Within r2SCAN+U, Zn3Ni4Sb2O12 [C2/c] is found to have a spacing between the uppermost valence band and the next one of like spin of 0.17 eV. Within r2SCAN+rVV10, UZr2Se6 (uranium zirconium selenide) [P-31m] is found to have a spacing between the uppermost valence band and the next one of like spin of 0.57 eV. Fr4CmO4 [C2/m] was studied in r2SCAN+rVV10, where its spacing between the uppermost valence band and the next one of like spin equals 0.27 eV. Within r2SCAN+U, Na3Mn2PuO6 (sodium manganese plutonium oxide) [C2/m] is found to have a spacing between the uppermost valence band and the next one of like spin of 0.00 eV. Ce3CuGeS7 [P6_3] was studied in r2SCAN, where its spacing between the uppermost valence band and the next one of like spin equals 0.00 eV and its E_VBM − E_VBM(opposite spin) equals 1.02 eV. Within r2SCAN+U, Ti2V4O9 [P-3c1] is found to have a spacing between the uppermost valence band and the next one of like spin of 0.02 eV. La2Cu2O5 (lanthanum copper oxide) [C2/c] was studied in r2SCAN, where its spacing between the uppermost valence band and the next one of like spin equals 0.00 eV. SrFe3(PO4)3 [Imma] was studied in r2SCAN+U, where its spacing between the uppermost valence band and the next one of like spin equals 0.00 eV. NaCa2CrCl8 (sodium calcium chromium chloride) [P2/m] was studied in r2SCAN+U+rVV10, where its spacing between the uppermost valence band and the next one of like spin equals 0.00 eV. HgNi2F6 [P-31m] was studied in r2SCAN+U, where its spacing between the uppermost valence band and the next one of like spin equals 0.03 eV. C14H12Co3N2O12 [P-1] was studied in r2SCAN+rVV10, where its spacing between the uppermost valence band and the next one of like spin equals 0.00 eV and its E_VBM − E_VBM(opposite spin) equals 0.07 eV. FrMnInF6 [Imma] was studied in r2SCAN+U, where its spacing between the uppermost valence band and the next one of like spin equals 0.36 eV. Within r2SCAN, CsCoHfS3 (cesium cobalt hafnium sulfide) [P2_1/m] is found to have a spacing between the uppermost valence band and the next one of like spin of 0.40 eV. Mn7Si3O14 [P2_1] was studied in r2SCAN+U, where its spacing between the uppermost valence band and the next one of like spin equals 0.00 eV. C6H18FeHgN4Sb2Se5 [P-1] was studied in r2SCAN+rVV10, where its spacing between the uppermost valence band and the next one of like spin equals 0.54 eV. Rb2KNi2F7 (rubidium potassium nickel fluoride) [I4/mmm] was studied in r2SCAN+U, where its spacing between the uppermost valence band and the next one of like spin equals 0.00 eV. Within r2SCAN, BaRuPoO6 [P312] is found to have a spacing between the uppermost valence band and the next one of like spin of 0.22 eV. MgMnSe2 (magnesium manganese selenide) [Pna2_1] was studied in r2SCAN+rVV10, where its spacing between the uppermost valence band and the next one of like spin equals 0.00 eV. Within r2SCAN+U+rVV10, Cs2RbMnCl6 (cesium rubidium manganese chloride) [I4/mmm] is found to have a spacing between the uppermost valence band and the next one of like spin of 0.72 eV and an E_VBM − E_VBM(opposite spin) of 0.73 eV. Within r2SCAN+U, SrCoO3 (strontium cobalt oxide) [C2/c] is found to have a spacing between the uppermost valence band and the next one of like spin of 0.00 eV. PbHgPaBr6 (lead mercury protactinium bromide) [P-31c] was studied in r2SCAN+rVV10, where its spacing between the uppermost valence band and the next one of like spin equals 0.00 eV and its E_VBM − E_VBM(opposite spin) equals 0.57 eV. Within r2SCAN+U, RbCrP2O7 [P2_1/c] is found to have a spacing between the uppermost valence band and the next one of like spin of 0.00 eV. Within r2SCAN+U, Al4VO7 (aluminum vanadium oxide) [Cmcm] is found to have a spacing between the uppermost valence band and the next one of like spin of 0.05 eV. Na2CaCoO4 (sodium calcium cobalt oxide) [I-4] was studied in r2SCAN+U, where its spacing between the uppermost valence band and the next one of like spin equals 0.00 eV.